Calculated properties

| compound | system | functional | remark | result |
|---|---|---|---|---|
| an extra Re atom in amorphous Ti42Si8N50 | relaxed from the largest voids, mean over sites | r²SCAN | this method missed its lab check; a learned potential made the glass; the glass settled further at some sites; single hops understate the barrier to diffusion | energy barrier of the most facile single hop 1.74 eV; solution energy at the saddle point of the lowest-barrier hop, relative to bulk Re 2.73 eV |
| excess Au atom in non-crystalline NbN | relaxed from the largest voids, mean over sites | RPBE on r2SCAN geometries | the same calculation in r2SCAN missed its lab check; a learned potential made the glass; the glass settled further at some sites; single hops understate the barrier to diffusion | energy barrier of the most facile single hop 2.10 eV; solution energy at the saddle point of the lowest-barrier hop, relative to bulk Au 3.70 eV |